First-principles data

r2SCAN run on HfMnRh4Zn2 [P4/mmm, no. 123] finished: net spin moment = 0.00 Bohr magnetons per atom
r²SCAN+rVV10 run on Rb3Sc3CrTe8 [R-3m, no. 166] finished: net spin moment = 0.00 Bohr magnetons per atom
r²SCAN+U run on KCu2H3S2O10 [C2/m, no. 12] finished: net spin moment = 0.00 Bohr magnetons per atom
r²SCAN+rVV10 run on Cs2PaNpSe4 [P2/m] finished: net spin moment = 0.00 Bohr magnetons per atom
r²SCAN+U+rVV10 run on NiFeCl5 [C2/c, no. 15] finished: net spin moment = 0.43 Bohr magnetons per atom
r²SCAN+rVV10 run on Li2AmBr6 [P-31m, no. 162] finished: net spin moment = 0.00 Bohr magnetons per atom
r²SCAN+rVV10 run on Pu3SeI7 [P3m1, no. 156] finished: net spin moment = 1.36 Bohr magnetons per atom
r²SCAN+U run on Pb2Mn(BO3)2 [C2/m, no. 12] finished: net spin moment = 0.00 Bohr magnetons per atom
r2SCAN run on MnRhAs [Pnma, no. 62] finished: net spin moment = 1.26 Bohr magnetons per atom
r²SCAN+rVV10 run on Eu11Zn6Sb12 [C2/m, no. 12] finished: net spin moment = 2.65 Bohr magnetons per atom
r2SCAN run on Sr8Ca [I4/mmm, no. 139] finished: net spin moment = 0.16 Bohr magnetons per atom
r2SCAN run on Hf2V4Ga3N3 [C2/c, no. 15] finished: net spin moment = 0.00 Bohr magnetons per atom
r2SCAN run on Ca6InGa2 [Immm, no. 71] finished: net spin moment = 0.04 Bohr magnetons per atom
r2SCAN run on Sc6Mn2Ga [Immm, no. 71] finished: net spin moment = 0.45 Bohr magnetons per atom
r2SCAN run on Co2ZrSi [Cmcm, no. 63] finished: net spin moment = 0.00 Bohr magnetons per atom
r2SCAN run on CrTi2Se4 [C2/m, no. 12] finished: net spin moment = 0.86 Bohr magnetons per atom
r²SCAN+U run on crednerite CuMnO2 finished: net spin moment = 0.00 Bohr magnetons per atom
r²SCAN+U run on Mn3O5F [P2/m, no. 10] finished: net spin moment = 1.11 Bohr magnetons per atom
r²SCAN+rVV10 run on La6CuTe2 [P-62m, no. 189] finished: net spin moment = 0.06 Bohr magnetons per atom
r2SCAN run on MnCr2Se3S [Cm, no. 8] finished: net spin moment = 0.00 Bohr magnetons per atom
r2SCAN run on FePd5S [P4/mmm] finished: net spin moment = 0.00 Bohr magnetons per atom
r²SCAN+U+rVV10 run on AgCuBr3 [C2/c, no. 15] finished: net spin moment = 0.00 Bohr magnetons per atom
r²SCAN+U run on Ca3Cr2O7 [I4/mmm, no. 139] finished: net spin moment = 0.00 Bohr magnetons per atom
r²SCAN+U run on HgMnTeO6 [P312, no. 149] finished: net spin moment = 0.33 Bohr magnetons per atom
r2SCAN run on BiRuO4 [Pc, no. 7] finished: net spin moment = 0.00 Bohr magnetons per atom
r²SCAN+U+rVV10 run on CsCoRhCl6 [C2, no. 5] finished: net spin moment = 0.33 Bohr magnetons per atom
r2SCAN run on Tl3BiNp2O9 [P-3m1] finished: net spin moment = 0.00 Bohr magnetons per atom
r²SCAN+U+rVV10 run on BiCu2Cl6 [C2, no. 5] finished: net spin moment = 0.11 Bohr magnetons per atom
r2SCAN run on CsCr(SeO4)2 [P-3, no. 147] finished: net spin moment = 0.00 Bohr magnetons per atom
r²SCAN+U+rVV10 run on K4NaMn3Br12 [Im-3m, no. 229] finished: net spin moment = 0.70 Bohr magnetons per atom
r²SCAN+rVV10 run on AuVTe4 [P2/m, no. 10] finished: net spin moment = 0.00 Bohr magnetons per atom
r²SCAN+rVV10 run on La8As3P4 [C2/m, no. 12] finished: net spin moment = 0.09 Bohr magnetons per atom